We ran PBE+D3(BJ) on W2MoReTe8 (space group Pm, monoclinic) and found that its enthalpy of formation is -0.11 eV atom⁻¹.
We ran PET-OMat-S (machine-learned potential) on TaNbP2 (space group P-6, hexagonal) and found that its shear modulus (VRH average) is 27.71 GPa, its Young's modulus E in the Hill approximation is 78.09 GPa, its single-crystal elastic constant C11 is 164.1 GPa, its single-crystal elastic constant C12 is 148.3 GPa, its single-crystal elastic constant C13 is 108.3 GPa and its single-crystal elastic constant C33 is 228.5 GPa.
We ran DFT-r2SCAN on Ca3MgO4 (space group P4/mmm, tetragonal) and found that its theoretical E_g^dir is 4.389 eV.
When Zr5C2O3 (space group R-3m, rhombohedral) is calculated with DFT-PBEsol, the density of states N(E) averaged over approximately E_F ± 0.2 eV is 0.408 states/eV per atom.
We ran DFT-PBE on ZrSi2N4 (space group I-42d, tetragonal) and found that its lowest zone-center optical phonon frequency (negative if imaginary) is 113.2 cm^-1, its average high-frequency dielectric constant is 6.827, its directionally averaged long-wavelength refractive index is 2.613 and its extraordinary minus ordinary refractive index is -0.143.
We ran DFT-PBE on InAl3O6 (space group R3, rhombohedral) and found that its crystal density is 4.978 g/cm³, its average nearest-neighbor distance ⟨d_NN⟩ is 1.911 angstrom, its lattice constant a is 5.005 angstrom, its c-axis length is 13.46 angstrom and its average In-site bond length (6 nearest neighbors) is 2.193 angstrom.
When Li2Cd2NP (space group R3m, rhombohedral) is calculated with DFT (LDA), the theoretical E_g is 0.00 eV.
We ran DFT-PBEsol on Fe7Co (space group Im-3m, cubic) (biaxially strained by -1.2% in the (001) plane) and found that its volume per atom is 10.8 Å³ per atom.